formula  space group  system  theory  remark  result
ZrAgAl  Cmcm  (010) surface, 8.0 Å film  HISS  doubtful  work function Φ 4.49 eV
trigonal V<sub>10</sub>Si<sub>6</sub>C  P-31m  substitutional tantalum on the vanadium site (Ta<sub>V</sub>) (site 3 of 3), site fraction 1/20  r²SCAN  -  energy of substitution -0.18 eV
monoclinic La<sub>2</sub>H<sub>4</sub>BrCl  P2/m  -  rev-vdW-DF2  doubtful: two programs disagree under rev-vdW-DF2  effective mass of electrons 2.81 m_0
Pb5CdSe3Te3  Pmm2  neutral Te-on-Pb antisite (site 1 of 5), 24-atom cell  vdW-DF-cx  doubtful: the moment doesn't fit the electron count, so bands are partly filled on this k-mesh  total spin magnetic moment of the cell 0.570 μ_B; maximum site-projected spin moment 0.212 μ_B
cubic Co<sub>4</sub>HfY  F-43m  neutral hafnium antisite on the yttrium site (Hf<sub>Y</sub>), 24-atom simulation cell  r²SCAN  -  mean radial displacement of the defect's first coordination shell (positive outward) -0.041 Å; largest host-atom relaxation distance 0.043 Å
orthorhombic ordered MgS<sub>0.5</sub>Se<sub>0.5</sub>(100) surface  Pmmn  film thickness 7.5 Å  TPSS  -  valence band maximum below the vacuum level 5.21 eV
orthorhombic ordered Mg<sub>0.5</sub>Cd<sub>0.5</sub>S<sub>0.5</sub>Se<sub>0.5</sub>(100) surface  Pmn2<sub>1</sub>  film thickness 4.2 Å  r²SCAN  -  valence band maximum below the vacuum level 6.50 eV
ScHf5N5  P-1  neutral N interstitial, 33-atom cell, from the pure elements  BEEF-vdW  doubtful: it includes the strain energy of another functional's geometry  formation energy -3.33 eV
Hf2CrB6  P6/mmm  (10-10) surface, 9.2 Å film  SevenNet-0 (machine-learned potential)  -  surface energy γ 2.88 J m-2
orthorhombic Mo<sub>2</sub>V<sub>3</sub>ZrGe<sub>4</sub>  Amm2  -  GGA-PBEsol  -  v<sub>L</sub> (polycrystal) 6.154 km s⁻¹; transverse sound velocity v<sub>t</sub> of the polycrystalline aggregate 3.367 km s⁻¹; Debye temperature from elastic constants 453.2 K
orthorhombic Ag<sub>5</sub>Pd<sub>6</sub>Mg(010) surface  Cmmm  film thickness 6.0 Å  EAM (force field)  -  surface energy γ 1.31 J m-2
orthorhombic Zn<sub>2</sub>Au<sub>2</sub>Mg<sub>3</sub>  Cmmm  -  optPBE-vdW  -  density of states within about 0.2 eV of the Fermi energy 0.289 states/eV per atom
Ta7W5  Cmmm  -  r²SCAN  -  density of states within about 0.4 eV of the Fermi energy 0.792 states/eV per atom
Ti2As  Pnma  -  GGA-PBEsol  -  cell volume per atom 15.5 Å3/atom
cubic PdV<sub>2</sub>  Fd-3m  neutral palladium monovacancy (v<sub>Pd</sub>), 24-atom simulation cell  N12  -  density of states within about 0.4 eV of the Fermi energy 1.042 states/eV per atom
YHf2Zr3N6  C2/m  (100) surface, 13.7 Å film  HSE06  -  work function Φ 2.06 eV